K2Pd(NO3)4 (P21/c) | r2SCAN + spin-orbit coupling | VB spin splitting: 0.00 meV | VB spin-splitting coefficient α: 0.00 eV Å | CB spin splitting: 0.00 meV | spin-splitting coefficient α for conduction electrons: 0.00 eV Å
MgAg6Sn (P4/mmm) | r2SCAN meta-GGA | ε1 at 633 nm: -18 | Im(ε) at 633 nm: 12
rhombohedral Sc3TaFe8 (R3m) | r2SCAN + spin-orbit coupling | magnetic anisotropy energy density: 1.29 MJ/m³ | magneto-crystalline anisotropy energy E_MCA: 0.17 meV per magnetic atom | anisotropy field: 3.4 T | magnetic hardness parameter: 1.33 | BH_max limit: 184 kJ/m³ | net spin magnetization: 0.96 T
monoclinic Ba3Ge2P4 (C2/c) | r2SCAN+rVV10 | average Ba Bader charge: 1.37 e | average Ge Bader charge: 0.53 e | average P Bader charge: -1.29 e
monoclinic C12H11N5O2S (Pc) | r2SCAN+rVV10 | E_f: -0.03 eV per atom
cubic Ba2CaReO6 (Fm-3m) | r2SCAN meta-GGA | highest nuclear quadrupole resonance frequency of oxygen: 0.223 MHz
Sc2Zn16Al (R3m) | r2SCAN meta-GGA | unscreened Drude plasma frequency ħω_p: 4.19 eV | lowest unscreened intraband plasma energy over electric-field directions: 4.03 eV | first (lowest) plasmon energy: 12.88 eV | αs (opaque sample): 36 % | luminous transmittance T_lum for a 10 nm thin film: 13 % | energy width ΔE of the hyperbolic window: 0.00 eV
orthorhombic Cs6Te2Se (Immm) | r2SCAN+rVV10 | CBM effective mass: 0.34 m_0
rhombohedral Y8Ga3Te4S (R-3m) | r2SCAN+rVV10 | E_f: -1.36 eV per atom
orthorhombic Sc2HfPd3 (Cmmm) | r2SCAN meta-GGA | density ρ: 8.96 g cm⁻³
tetragonal La5Cu2Ge (I4/mcm) | r2SCAN meta-GGA (remark: metallic, and in good metals electrons carry most of the heat) | Pugh's ductility index (B/G): 2.79 | longitudinal sound velocity: 3.14 km s⁻¹ | transverse sound velocity: 1.55 km s⁻¹ | average elastic wave velocity vm: 1.74 km s⁻¹ | Debye temperature TD: 171 K | lower limit of lattice thermal conductivity: 0.38 W/m·K
tetragonal UAu2Sn (I4/mmm) | r2SCAN meta-GGA | 400–700 nm absorption cross section per volume of a sphere in water in the small-particle limit: 19 μm²/μm³ | 700–1350 nm absorption cross section per volume of a sphere in water in the small-particle limit: 3.3 μm²/μm³